Simulation summary

[r²SCAN] rocksalt-structured AlN with substitutional Cr at a cation fraction of 8.33%, cell and ions relaxed to zero stress, single Al₄₄Cr₄N₄₈ SQS cell (remark: not checked against measurements; an electronic state is unsure): lattice parameter a = 4.051 Å
[PBEsol ΔSCF on HSE06 geometries] Si₃N₄/Si(001) stack, N atom (bonded to 3 Si at 1.75 to 1.79 Å; 4.4 Å into the amorphous Si3N4 from the interface) in a stack (remark: atoms' shifts narrowly missed their lab check; one small model of the interface): N 1s CLS vs. mean BE inside a-Si₃N₄ = 0.10 eV, initial-state shift ΔE_B of the N 1s level relative to its mean in the interior of the amorphous Si₃N₄ = 0.18 eV, ΔBE(N 1s) from final-state screening (vs. a-Si₃N₄ interior average) = -0.08 eV
[GGA-PBEsol] interstitial O at the Σ11 (113)[1-10] symmetric tilt grain boundary in L12 Al3Sc, area per solute atom of 1.11 nm² (remark: not checked against measurements): Rice-Wang strengthening energy per solute atom (positive = strengthening, negative = embrittling), solute in its most stable site on either fracture surface = -0.40 eV
[HSE06-D3(BJ)//r2SCAN+rVV10] LaF3(0001), reaction La* + 3 F* + CH4(g) → La vacancy + LaF2(CH3)(g) + HF(g) at a top La atom (originally bonded to 9 F), 1.33 nm² cell (remark: r2SCAN+rVV10 missed its lab check on which materials etch): overall reaction energy per atom removed = 8.62 eV
[ωB97X-D3(BJ)] the gas-phase addition MoO2Cl2 + SiH4 → Mo(SiH3O)(OH)Cl2: S(products) − S(reactants) at 298 K and 1 bar = -105.8 J/(mol K), ΔZPVE from reactants to products = 12.6 kJ/mol
[r²SCAN] interstitial H in amorphous In-Ga-Zn oxide (In:Ga:Zn = 2:3:1), 32 sampled sites that can trap electrons, Fermi level at the conduction band minimum (remark: a learned potential made the glass): fraction of sites with stable charge state +1 = 100 %
[ωB97M-V//ωB97X-D3(BJ)] breakup of the free negative ion CrO₂F⁻ into CrOF and O⁻ fragments (remark: not checked against measurements; unsure, as CCSD(T) disagrees; the double hybrid and the other functionals disagree): energy change on dissociation at 0 K = 6.06 eV
[harmonic transition-state theory on RPBE//rev-vdW-DF2] CH₃CH* → CH₂CH* + H* on Si-terminated TiSi(210) (b < c < a): lg(k_fwd/s⁻¹) at 200 °C = 7.1, lg(k_fwd/s⁻¹) at 300 °C = 8.1, lg(k_fwd/s⁻¹) at 400 °C = 8.9, log10(k_rev/s⁻¹) at 300 °C, per site at unit coverages = 11.4
[PBEsol on HSE06 geometries] alpha-quartz SiO₂ [P3₂21], complex of carbon replacing oxygen and phosphorus replacing silicon (C_O–P_Si), charge 0, spin 1/2, about C1 symmetry, nucleus: P with 3 O at 1.57 to 1.58 Å and 1 C at 1.64 Å, part of the defect, 1.64 Å from the atom with the most spin (remark: the isotropic part lacks core polarization; in a test radical the isotropic part was over 25% off the all-electron value): isotropic ³¹P hyperfine coupling constant = -102 MHz, ³¹P dipolar HFC A_dip (A∥ = A_iso + 2A_dip) = 14.9 MHz
[r²SCAN] O vacancy filled by one H in amorphous In-Ga-Zn oxide, In:Ga:Zn atomic ratio 2:1:2, charge state 0, H bonded to Zn (1.69 Å) and In (1.84 Å), closest O 2.78 Å away from H (remark: a learned potential made the glass): net charge on H by Bader partitioning = -0.39 e
[HSE06 on r2SCAN+rVV10 geometries] 3R-stacked bilayer MoS₂ (AbA BcB), 4 GPa out-of-plane compression, bottom-to-top site notation, anions capitalized (remark: not checked against measurements): absolute Γ-point VBM position (referenced to the vacuum above) = -5.709 eV, layer-resolved VBM weight (layer 1, numbered bottom to top) = 46 %, layer-resolved VBM weight (layer 2, numbered bottom to top) = 54 %, K-valley conduction band edge E_c relative to the vacuum level on the upper side = -4.361 eV, layer-projected weight of the conduction band minimum (CBM) on layer 1 from the bottom = 100 %, layer-projected weight of the conduction band minimum (CBM) on layer 2 from the bottom = 0.00 %
[ωB97M-V/C-PCM//B3LYP-D4] the aqueous oxidation of the Si-Si bond of Si(OH)-Si under the dimer of a nine-atom cage cut from Si(100) and capped with H (a cluster model of silicon) by peracetic acid, 3 further explicit waters, etchant at 1 mol/L, multistep oxidation (remark: this method missed its lab check): ΔG(separated reactants → reactant complex) at 25 °C = 21.1 kJ/mol, Gibbs energy change at 25 °C on going from the separated reactants to transition state 1 (Si-O formation accompanied by 2 H transfers) = 91.4 kJ/mol, Gibbs free energy of the intermediate (adduct) relative to the separated reactants at 25 °C = 81.0 kJ/mol, G(TS2) − G(separated reactants) at 25 °C (TS2: Si–O formation, Si–Si and O–O cleavage) = 86.9 kJ/mol, G(product complex) − G(separated reactants) at 25 °C = -495.1 kJ/mol
[DD-RSH-CAM] C-type Dy₂O₃, molybdenum interstitial (Moᵢ): nearest-neighbor Mo-O distance (charge state 0) = 2.29 Å
[r²SCAN] OsSi [Pm3̄m], chlorine replacing silicon (Cl_Si): defect relaxation volume (216-site supercell) = 4.7 Å^3, shortest defect–Os distance = 2.63 Å, Bader net charge of the chlorine atom forming the defect = -0.49 e
[PBEsol on rescaled r2SCAN geometries] AlNi [Pm3̄m], freestanding [111]-oriented nanowire, 1.27 nm in diameter,, 54 atoms/cell, cell formula Al₂₇Ni₂₇ (remark: not checked against measurements): formation energy per atom relative to the parent bulk crystal at 0 K = 0.475 eV per atom, energy relative to bulk, normalised to the nominal surface area (T = 0 K) = 2.07 J/m²
[rev-vdW-DF2] the reaction N2H4* → NH2NH* + H* on Ru(0001) precovered with 1.3 (EtCp) per nm², 1.59 nm² cell: d_TS(N-H), breaking bond = 1.51 Å, magnitude of the TS imaginary frequency with the slab atoms held fixed = 1202 1/cm, net QTAIM charge on the adsorbate in the transition state = -0.20 e, ΔE_ZPE‡ for the forward reaction = -0.26 eV